DFT results

When ZrO2 (phase not stated) is measured, the mean surface energy is 0.6 J/m². LDA predicts that a (0 1 0) slab of zirconia (ZrO2) (C2/m) (7.4 Å film) (remark: doubtful: it includes the strain energy of another functional's geometry) has an E_surf of 1.60 J m⁻².
r2SCAN+D3(BJ) predicts that Bi7SbS12 (Pm) has a ΔE_f of -0.49 eV/atom.
PBEsol gives SrPb2F6 (Immm) a θ_D from the mean sound velocity of 259.6 K.
r2SCAN gives Pd replacing Cu (site 2 of 2) in ordered Ba0.5Sr1.5Cu (C2/m) (1 in 12) a length of lattice vector a of 19.27 Å, a cell parameter along the b axis of 4.402 Å, a c of 14.04 Å, an average distance from the dopant site to its 2 nearest neighbors of 2.608 Å and a relative change in mean atomic volume of -0.387 %.
r2SCAN+rVV10 predicts that Cr replacing Co in Ta2Co (I4/mcm) (1 in 8) has a D(E) averaged from about 0.4 eV below to about 0.4 eV above E_F of 0.948 states/eV per atom.
PET-OMat-S+D3(BJ) (machine-learned potential) gives a neutral Sc-on-Al antisite (site 3 of 4) in ScAl4N5 (Cm) (50-atom cell, from the pure elements) a formation energy E_f of -0.03 eV.
PBEsol gives In replacing Al (site 4 of 6) in AgCu3Al6 (P3m1) (1 in 24) a D(E) averaged from about 0.4 eV below to about 0.4 eV above E_F of 0.283 states/eV per atom.
SevenNet-0+D3(BJ) (machine-learned potential) predicts that YAgS2 (P3m1) has an atomic volume of 22.8 Å3/atom.
r2SCAN predicts that SrAlO3 (Pm-3m) has a theoretical energy gap of 0.00 eV.
r2SCAN predicts that Ca replacing Mo in molybdenum diarsenide (MoAs2) (C2/m) (1 in 12) has a length of lattice vector a of 9.170 Å, a cell parameter along the b axis of 3.351 Å, a c of 7.785 Å, an average distance from the dopant site to its 11 nearest neighbors of 2.921 Å and a relative change in mean atomic volume of 2.548 %.
PBEsol gives a (001) film of CoRh2Te4 (about 12 Å thick (on the ordered crystal's own axes)) a D(E) averaged from about 0.2 eV below to about 0.2 eV above E_F of 0.745 states/eV per atom and a highest spin magnetic moment among all atomic sites of 0.000 Bohr magnetons.
optB86b-vdW gives Ni2AgTe3 (P-3m1) a D(E) averaged from about 0.4 eV below to about 0.4 eV above E_F of 0.381 states/eV per atom.
r2SCAN predicts that Co2Hf3Ge4 (C2/m) has a D(E) averaged from about 0.2 eV below to about 0.2 eV above E_F of 0.537 states/eV per atom, an isotropic shear modulus μ (Hill approximation) of 74.44 GPa, a Hill-averaged Young's modulus of 192.7 GPa, a Poisson's ratio (Voigt–Reuss–Hill average) of 0.294, a polycrystalline longitudinal elastic wave velocity v_l of 4.831 km/s and a v_t (polycrystal) of 2.609 km/s.
HSE06 gives Al substituting for As in BaSbAs (P3m1) (1 in 9) (remark: doubtful: the cells may differ in a second way, such as a distortion that only some of them made, so their differences needn't come from the stated change) a D(E) averaged from about 0.4 eV below to about 0.4 eV above E_F of 0.352 states/eV per atom.
PBEsol gives IrSn2 (Fm-3m) a D(E) averaged from about 0.2 eV below to about 0.2 eV above E_F of 0.441 states/eV per atom and a mean carrier speed at the Fermi energy of 7.568 10⁵ m/s.
HSE06 gives Sc5Ir4Ga (P4/mmm) a theoretical ε(lowest unoccupied) − ε(highest occupied) of 0.000 eV.